Calculated properties

In substituting for Si near the a-SiO2/a-InGaZnO4 interface, layer: amorphous SiO2, distance from interface 2: 0.9 Å, bonded atoms: 4 O
functional: HSE06
remark: one site in one model; includes a wider rearrangement of the stack; this method missed its lab check
E_t − E_v (0/-1), a-InGaZnO4: 0.80 eV
trap depth below the conduction band of amorphous InGaZnO4, 0/-1 transition: 1.83 eV
E_t − E_v (0/-1), a-SiO2: 1.89 eV
trap depth below the conduction band of amorphous SiO2, 0/-1 transition: 5.58 eV